First-principles data

Pt₃RuSc₄ in P4/mmm, tetragonal, (001) face, Pt termination above Sc, Pt, Sc and Pt; r²SCAN; E_vac − EF: 4.9 eV
Au2HfAl in Fm-3m, (110) surface, ending in Au2HfAl over Au2HfAl; r²SCAN; E_vac − EF: 4.7 eV
MoAl4 in Cm, (001) surface, ending in 2 Al over Al; r²SCAN; E_vac − EF: 4.2 eV
IrCo₃Sc₂ in R3̄m, rhombohedral, (0001) face, half a plane of Sc termination above Ir; r²SCAN; E_vac − EF: 3.9 eV
Ca3Ir4Si4 in I-43m, (100) surface, ending in 3 Ca over 2 Ir; r²SCAN; E_vac − EF: 2.8 eV
Ru₃Co in P6̄m2, hexagonal, (0001) face, Co termination above Ru; r²SCAN; E_vac − EF: 4.5 eV
hexagonal silver nickelate in P6₃/mmc, hexagonal, (0001) face, half a plane of Ag termination above O; r²SCAN; E_vac − EF: 3.8 eV
Ta₃B₂ in P4/mbm, tetragonal, (100) face, Ta termination above B; r²SCAN; E_vac − EF: 4.2 eV
In₅NiCa in P4/mmm, tetragonal, (001) face, 2 In termination above Ni; r²SCAN; E_vac − EF: 4.2 eV
Bi3RhO7 in C2221, (110) surface, ending in 3 O over Bi2Rh2; r²SCAN; E_vac − EF: 4.2 eV
Pb₃Zr₅Sb in P6₃/mcm, hexagonal, (0001) face, Zr₂Sb termination above Zr₃Pb₃; r²SCAN; E_vac − EF: 3.4 eV
ZnAg₂Mg in Fm3̄m, cubic, (110) face, ZnAg2Mg termination above ZnAg2Mg; r²SCAN; E_vac − EF: 4.3 eV
Al₅CoMn₄ in P4/mmm, tetragonal, (001) face, Al termination above Mn, Al and Co; r²SCAN; E_vac − EF: 4.2 eV
WRu6Al5 in Cmmm, (001) surface, ending in 3 Al over 3 Ru; r²SCAN; E_vac − EF: 2.9 eV
Au₃Tm in Pmmn, orthorhombic, (010) face, TmAu termination above 2 Au; r²SCAN; E_vac − EF: 3.1 eV
FeMn₃Ta₄ in Pmmm, orthorhombic, (011) face, TaMn termination above TaFe; r²SCAN; E_vac − EF: 3.9 eV
AlHo₂ in Pnma, orthorhombic, (100) face, Ho termination above Ho and Al; r²SCAN; E_vac − EF: 2.9 eV
AuCu3-type In₃Th, (110) face, 2 In termination above ThIn; r²SCAN; E_vac − EF: 4.0 eV
Ta₂Ti₂C₃ in C2/m, monoclinic, (201) face, Ti termination above C; r²SCAN; E_vac − EF: 3.3 eV
D022 Ga₃Nb, (112) face, Ga3Nb termination above Ga3Nb; r²SCAN; E_vac − EF: 4.3 eV
Al₄Ba in I4/mmm, tetragonal, (101) face, Ba termination above Al; r²SCAN; E_vac − EF: 1.8 eV
GaInTi₄N₂ in P6̄m2, hexagonal, (101̄1) face, Ga termination above Ti and N; r²SCAN; E_vac − EF: 4.0 eV
C40 tantalum digermanide, (112̄1) face, TaGe₂ termination above TaGe₂ and TaGe₂; r²SCAN; E_vac − EF: 4.4 eV
Ni₄Mn in I4/m, tetragonal, (101) face, Mn termination above Ni; r²SCAN; E_vac − EF: 3.8 eV